With HSE06 hybrid DFT, we obtain for Mg on Ga's site near the interface of amorphous Al2O3 on β-Ga2O3(-201) (β-Ga2O3, 2.2 Å from interface 1) (remark: one site in one model; shallow levels aren't counted) a stable defect charge with Fermi energy at the valence band top of β-Ga2O3 of 0.00 e and a thermodynamically stable charge state with Fermi level at the conduction band edge of β-Ga2O3 of -1 e.